Crystal; Symmetry; Case; Functional; Remark; Result
V2N; P-31m; Co migration by the interstitial mechanism; HSE06 on r²SCAN geometries; "not checked against measurements; a hybrid on so coarse a k-mesh is unreliable in a metal"; barrier to migration parallel to the (001) plane 1.65 eV
hexagonal TaSi2 (tantalum silicide); P6_222, #180; interstitial W (W_i) diffusion; r²SCAN; not checked against measurements; "3D migration barrier 1.15 eV; solution energy at the highest saddle point, relative to bulk W 6.89 eV"